crystal; space group; functional; hole mass (harmonic mean over directions) [m_e]; shear modulus (Hill average) [GPa]; Young's modulus (Hill average) [GPa]; elastic constant C11 [GPa]; elastic constant C12 [GPa]
CdBeSSe; P3m1; GGA-PBEsol; 0.367; 23.44; 62.79; 90.51; 44.18